* KGdS2 [R-3m], (11-20) surface, 8.1 Å film: HSE electron affinity 1.9 eV
* SnRu2Mg2 [P4/mbm, no. 127], (100) face, film thickness 6.6 Å: SG4 work function 3.8 eV
* TiAl2 [I41/amd], Zr substituting for Ti, 1 in 8: GGA-PBEsol substitution energy -0.1 eV
* Sc2SbAsSTe5, two-dimensional (2D) nanosheet: GGA-PBEsol (remark: doubtful) ionization potential 4.9 eV
* SnWS3Te [Imm2, no. 44], (010) face, film thickness 8.7 Å: GGA-PBEsol surface energy 0.2 J/m2
* PdRb2H4 [P42/mnm, no. 136]: DD-PBE0 theoretical band gap 5.9 eV
* Zn3Ti3N [Fd-3m, no. 227], substitutional S impurity at the N site, site fraction 1/4: GGA-PBEsol substitution energy 0.9 eV
* Ge2ZrF8 [C2/m, no. 12], two-dimensional (2D) nanosheet, layer count 2: vdW-DF3-opt2 electron affinity 2.7 eV
* CdBaOPo [P63mc, no. 186], (11-20) face, film thickness 6.7 Å: HSE ionization potential 5.0 eV
* CdCuCsSe2 [Cmme, no. 67]: DFT-LDA formation energy -0.6 eV/atom
* SnGeC5Si [I-4, no. 82]: GGA-PBEsol volume 11 Å³/atom
* TiRh3 [Pm-3m]: SOGGA density of states within about 0.4 eV of the Fermi level 0.930 states/eV per atom